Relaxed structures from a DFT study of the reaction Ru(hfac)2(CO)2* → Ru(hfac)(CO)2* + hfac* on Ru(0001) precovered with 5.0 H per nm²

They can include metastable forms and reference structures, such as a clean host or a free molecule. Learned potentials proposed many of the starting structures, and made any amorphous part.

A slab (H8Ru100), relaxed in rev-vdW-DF2 with the first 50 atoms held:
108
Lattice="13.5531 0 0 -6.7765 11.7373 0 0 0 27.5" pbc="T T F"
Ru 0 1.565 6
Ru 2.711 1.565 6
Ru 5.421 1.565 6
Ru 8.132 1.565 6
Ru 10.842 1.565 6
Ru -1.355 3.912 6
Ru 1.355 3.912 6
Ru 4.066 3.912 6
Ru 6.777 3.912 6
Ru 9.487 3.912 6
Ru -2.711 6.26 6
Ru 0 6.26 6
Ru 2.711 6.26 6
Ru 5.421 6.26 6
Ru 8.132 6.26 6
Ru -4.066 8.607 6
Ru -1.355 8.607 6
Ru 1.355 8.607 6
Ru 4.066 8.607 6
Ru 6.776 8.607 6
Ru -5.421 10.955 6
Ru -2.711 10.955 6
Ru 0 10.955 6
Ru 2.711 10.955 6
Ru 5.421 10.955 6
Ru 1.355 0.782 8.138
Ru 4.066 0.782 8.138
Ru 6.777 0.782 8.138
Ru 9.487 0.782 8.138
Ru 12.198 0.782 8.138
Ru 0 3.13 8.138
Ru 2.711 3.13 8.138
Ru 5.421 3.13 8.138
Ru 8.132 3.13 8.138
Ru 10.843 3.13 8.138
Ru -1.355 5.477 8.138
Ru 1.355 5.477 8.138
Ru 4.066 5.477 8.138
Ru 6.777 5.477 8.138
Ru 9.487 5.477 8.138
Ru -2.711 7.825 8.138
Ru 0 7.825 8.138
Ru 2.711 7.825 8.138
Ru 5.421 7.825 8.138
Ru 8.132 7.825 8.138
Ru -4.066 10.172 8.138
Ru -1.355 10.172 8.138
Ru 1.355 10.172 8.138
Ru 4.066 10.172 8.138
Ru 6.777 10.172 8.138
Ru 0.003 1.564 10.273
Ru 2.705 1.567 10.269
Ru 5.421 1.567 10.283
Ru 8.135 1.562 10.261
Ru 10.841 1.566 10.271
Ru -1.354 3.912 10.273
Ru 1.357 3.911 10.273
Ru 4.063 3.912 10.256
Ru 6.779 3.91 10.273
Ru 9.493 3.914 10.268
Ru -2.704 6.255 10.254
Ru -0.002 6.259 10.273
Ru 2.714 6.257 10.272
Ru 5.419 6.261 10.272
Ru 8.135 6.259 10.276
Ru -4.061 8.608 10.266
Ru -1.356 8.603 10.27
Ru 1.351 8.611 10.271
Ru 4.064 8.608 10.277
Ru 6.777 8.609 10.273
Ru -5.423 10.959 10.256
Ru -2.712 10.954 10.283
Ru -0.004 10.957 10.253
Ru 2.705 10.957 10.271
Ru 5.425 10.954 10.271
Ru 1.354 0.783 12.332
Ru 9.506 0.787 12.335
Ru 12.194 0.796 12.335
Ru 0.003 3.128 12.334
Ru 2.711 3.13 12.332
Ru 10.857 3.119 12.335
Ru -1.347 5.474 12.332
Ru 1.342 5.473 12.336
Ru -2.718 7.805 12.349
Ru 0.005 7.809 12.336
Ru -4.098 10.168 12.35
Ru 1.351 10.175 12.347
Ru 4.039 0.799 12.355
Ru 6.786 0.777 12.374
Ru 8.15 3.119 12.373
Ru 5.394 3.154 12.353
Ru 4.056 5.449 12.352
Ru 6.786 5.473 12.373
Ru 9.515 5.484 12.35
Ru 2.675 7.806 12.375
Ru 5.437 7.82 12.402
Ru 8.158 7.831 12.352
Ru -1.343 10.161 12.374
Ru 4.064 10.212 12.375
Ru 6.793 10.194 12.352
H 6.795 2.333 13.415
H 8.168 4.672 13.422
H 4.039 7.011 13.415
H 6.784 7.042 13.434
H -2.709 9.367 13.412
H 2.673 9.411 13.422
H 5.434 9.432 13.418
H -1.332 11.722 13.42
